DFT results

Crystal & Symmetry & Case & Method & Remark & Result \\
\hline
amorphous Ga-Zn oxide (Ga:Zn = 1:1) & - & Zn atom (bonded to 4 O at 1.91 to 2.06 Å), defect-free, quenched sample 2 & DFT-r2SCAN & such values missed their lab check; a learned potential made the glass; the sign means little, as η is near 1 & C_Q (e²qQ/h) of ⁶⁷Zn -21.0 MHz; asymmetry parameter of the nuclear quadrupole interaction 0.94 \\
vacuum-separated Hf$_{0.5}$Zr$_{0.5}$O$_{2}$ (101) slab containing 5 cation planes and constructed from the tetragonal structure (space group P42/nmc) & - & indexed on a 3.6 × 3.6 × 5.2 Å cell, Hf and Zr in alternate planes, with 1 H2O taken up on each face per 45 Å² cell & r2SCAN+rVV10 & not checked against measurements; sensitive to the arrangement of H & mean bond length in cation plane 1 from the higher-E$_{vac}$ surface 2.124 Å; mean bond length in cation plane 2 from the higher-E$_{vac}$ surface 2.149 Å; mean bond length in cation plane 3 from the higher-E$_{vac}$ surface 2.152 Å; mean bond length in cation plane 4 from the higher-E$_{vac}$ surface 2.151 Å; mean bond length in cation plane 5 from the higher-E$_{vac}$ surface 2.125 Å \\
intermediate in the aqueous oxidation of the Si-Si bond of Si(SiH3)2(OH)-SiH3 (a cluster model of silicon) by H2SO5 & - & 3 further explicit waters, etchant at 1 mol/L, its parts already together, multistep oxidation; at this point: adduct & B3LYP-D4/C-PCM & - & length of the Si–Si bond to the leaving group 2.366 Å \\
elementary step SiH$_{3}$OC(CF$_{3}$)(CHC(CF$_{3}$)(O))* → SiH$_{2}$OC(CF$_{3}$)(CHC(CF$_{3}$)(O))* + H* over the Rh(111) slab & - & - & optB88-vdW//rev-vdW-DF2 & the same calculation in rev-vdW-DF2 missed its lab check; it probably has a faster way to split; no saddle was found on the path; a reactant or product has no intact minimum; further bonds break past the saddle & E$_{max}$(proposed path) − E(gas-phase reactant) -0.50 eV \\
the gas-phase dissociation PO2(OH) → PO(OH) + O & - & - & PBE0-D3(BJ)//ωB97X-D3(BJ) & not checked against measurements & ΔE$_{diss}$(0 K) 4.92 eV \\
monoclinic hafnium oxide & P2$_{1}$/c & Au interstitial, net spin 1 μB at charge 0 and 0 μB at charge -1 & r2SCAN + one-dimensional multiphonon theory with HSE06 coupling & one charge is never the lowest (negative U); one vibration describes it poorly; the host also self-traps holes; other routes probably dominate; such values missed their lab check badly, and real capture can be far faster & direct multiphonon-emission cross section for valence-band hole capture at room temperature, q = -1 5e-19 cm² \\
gaseous AlHI & - & name: hydridoiodoaluminium & binary-encounter-Bethe (BEB) theory on Hartree-Fock orbitals with an ωB97M-V threshold & not checked against measurements & total electron-impact ionization cross section at 8 eV 0.0287 Å²; total electron-impact ionization cross section at 10 eV 0.444 Å²; total electron-impact ionization cross section at 12 eV 1.46 Å²; total electron-impact ionization cross section at 15 eV 3.36 Å²; total electron-impact ionization cross section at 20 eV 5.89 Å²; total electron-impact ionization cross section at 30 eV 8.41 Å² \\
Sb-for-Si substitution at the (114)[1$\bar{1}$0] symmetric tilt grain boundary in MoSi$_{2}$ with the C11b structure & - & substituting on the most compressed Si site, one solute atom per 0.81 nm² & DFT-r2SCAN & not checked against measurements & segregation energy E$_{seg}$ (zero: solute substituting in bulk MoSi$_{2}$, negative: bound) 0.30 eV \\